Calculated properties

monoclinic HfSn₂PtS₈ (C2/m) was studied in vdW-DF-cx (remark: doubtful: it includes the strain energy of another functional's geometry), where its formation energy equals -0.77 eV/atom.